| formula | space group | case | functional | result |
|---|---|---|---|---|
| ZrVSn | No. 129 | - | OFR2 | density of states within about 0.2 eV of the Fermi level 0.526 states/eV per atom |
| GaAl3Sb3As | No. 25 | (100) in-plane biaxial strain of +1.5% | SevenNet-l3i5 (machine-learned potential) | volume 29.1 Å³ per atom |
| W5MoAl2 | P-4m2 | - | r²SCAN | energy of formation -0.11 eV per atom |
| BeCd3S2Se2 | R3m | +0.5% biaxial strain in the (10-10) plane | PET-MAD-S 1.6 (machine-learned potential) | energy relative to the unstrained cell 0.375 meV/atom; mean in-plane stress, positive in tension 0.475 GPa |